Computed values

We ran PBEsol on tetragonal MnFe₂Al (I4/mmm, No. 139) and found that its maximum atom-resolved spin moment is 2.121 Bohr magnetons.
When cubic Cu₂AgZn (Fm3̄m, No. 225) is calculated with PBE, the theoretical band gap is 0.00 eV.
Experiment gives BaTiO3 (tetragonal, P4mm) a smallest direct gap of 3.13 eV (single crystal, 298 K, from k^2 extrapolation, optical absorption edge). We ran rev-vdW-DF2+U on BaTiO3 (P63/mmc) and found that its theoretical E_g (direct) is 1.923 eV.
When a 2D sheet of ordered WSe₀.₅Te₁.₅ (uniaxial strain ε_yy = +3%, y in-plane and ⊥ shortest lattice vector) is calculated with PBE, the lattice parameter a is 3.473 angstrom, the b is 6.219 angstrom, the average nearest-neighbor distance ⟨d_NN⟩ is 2.651 angstrom, the thickness d from the bottommost to the topmost atom is 3.669 angstrom, the shortest Se–X distance (X in the first shell) is 2.566 angstrom and the maximum distance from Se to its first-shell neighbors is 2.573 angstrom.
When rhombohedral K₄PBr (R3̄m, No. 166) is calculated with r2SCAN (remark: without LO-TO splitting), the maximum zone-center phonon frequency (no LO-TO splitting) is 222 cm^-1.
We ran Tersoff (force field) on hexagonal-diamond germanium (P6₃/mmc, No. 194) (+1.2% (0001) biaxial strain) and found that its E_strained − E_unstrained is 3.656 meV per atom and its ⟨σ_∥⟩ (tension positive) is 2.113 GPa.
When FeSi (P63/mmc) (started as wurtzite) is calculated with r2SCAN, the average DOS within approximately ±0.2 eV of the Fermi level is 0.627 states/eV per atom, the average Fermi velocity is 4.165 10⁵ m/s, the near-E_F spin polarization is -45.49 % and the maximum atom-resolved spin moment is 2.157 Bohr magnetons.
We ran RPBE on rhombohedral IrAl₅ (R3̄c, No. 167) (+0.8% (0001) biaxial strain) and found that its cell volume per atom is 15.4 A^3/atom.
When NiCu5Al2 (R-3m) (-3% biaxial strain in the (11-20) plane) is calculated with MACE-MPA-0 (machine-learned potential), the E_strained − E_unstrained is 22.07 meV per atom and the ⟨σ_∥⟩ (tension positive) is -10.37 GPa.
When trigonal Sn₂S₂SeTe (P3m1, No. 156) is calculated with PBE+D3(BJ), the out-of-plane (c-axis) ρλ product is 121.9 10⁻¹⁶ Ω m².
When monoclinic ordered Ga₀.₂Al₀.₈P (Cm, No. 8) is calculated with PBEsol, the heat of formation is -0.54 eV atom⁻¹.
We ran PBE+D3(BJ) on trigonal ordered Al₀.₅Ga₀.₅P (P3̄m1, No. 164) and found that its average DOS within approximately ±0.2 eV of the Fermi level is 0.306 states/eV per atom.
When Ge3Si5 (Cm) (-0.75% uniaxial strain along [100]) is calculated with GFN1-xTB (tight binding), the theoretical E_g (direct) is 0.499 eV.
We ran PET-MAD-S 1.6 (machine-learned potential) on rhombohedral ordered Sn₀.₅Ge₀.₂₅Si₀.₂₅ (R3m, No. 160) (under uniaxial strain of +1.2% in the [112̄0] direction) and found that its E_strained − E_unstrained is 0.610 meV per atom and its applied uniaxial stress (σ > 0 for tension) is 0.629 GPa.
We ran MACE-MPA-0 (machine-learned potential) on orthorhombic SrAl₂ZrO₆ (Imm2, No. 44) (+1.6% biaxial strain parallel to (001), zero out-of-plane strain) and found that its E_strained − E_unstrained is 5.986 meV per atom and its ⟨σ_∥⟩ (tension positive) is 5.412 GPa.
When orthorhombic LaF₃ (lanthanum(III) fluoride) (Pnma, No. 62) (under uniaxial strain of -1% in the [100] direction) is calculated with PBEsol (remark: doubtful), the directionally averaged hole effective mass (harmonic mean) is 7.274 m_e.
When orthorhombic Sn₄CSi₃ (Pmm2, No. 25) is calculated with PW91, the average DOS within approximately ±0.2 eV of the Fermi level is 0.163 states/eV per atom.
When Cs2Se (Pnma) (started as P21/c) is calculated with PBE (remark: doubtful: it includes the strain energy of another functional's geometry), the heat of formation is -1.05 eV atom⁻¹.
When rhombohedral ZnSiN₂ (zinc silicon nitride) (R3m, No. 160) is calculated with PBE (remark: doubtful), the static ε_r is 11.4.
We ran PBEsol on In3AlP4 (R3m) and found that its cell volume per atom is 24.1 A^3/atom.
When Ga3AlIn2N6 (P31m) is calculated with SevenNet-l3i5 (machine-learned potential), the cell volume per atom is 12.9 A^3/atom.
Experiment gives PdTe2 (P-3m1) a band gap of 0 eV (C6, a metal, no gap). We ran HSEsol on trigonal PdTe₂ (palladium ditelluride) (P3̄m1, No. 164) and found that its theoretical band gap is 0.00 eV.
We ran PBE on monoclinic HfSnGe₂O₈ (Cm, No. 8) (remark: doubtful) and found that its directionally averaged hole effective mass (harmonic mean) is 5.061 m_e.
We ran r2SCAN on Ru2Ni (P4/nmm) and found that its heat of formation is 0.14 eV atom⁻¹.